Calculated properties

A beryllium interstitial defect in Ta4N5 (space group I4/m) was studied in r2SCAN meta-GGA, where its Bader charge of Be equals 1.74 e, its magnetic moment of Be equals 0 μB, its relaxation volume equals 2.1 Å³ and its shortest Be-N distance equals 1.72 Å.
Within r2SCAN meta-GGA, a defect pair of beryllium replacing gallium and sulfur replacing arsenic in CuAu-I ordered In0.5Ga0.5As (In and Ga in alternate (001) planes (the real alloy is mostly random), charge 0, atom: Be with 1 S at 2.31 Å and 3 As at 2.31 to 2.32 Å, part of the defect) is found to have a Bader charge of Be (ground state) of 1.56 e.